Calculated properties

rev-vdW-DF2 predicts that trigonal Ba2HgTeF4 (P3m1) has a cell volume per atom of 25 Å³ per atom.